Calculated properties

1. WCrSi4C6 (space group P3m1): r2SCAN density of states within about 0.4 eV of the Fermi level 0.194 states/eV per atom, spin polarisation near the Fermi level 15.22 %, largest spin moment on one atom 2.240 μB
2. Ag₂CuAu₉ (space group C2/m), +1.5% equibiaxial strain in (100): r2SCAN density of states within about 0.4 eV of the Fermi level 0.253 states/eV per atom, energy relative to the unstrained cell 3.626 meV/atom, mean in-plane stress, positive in tension 2.156 GPa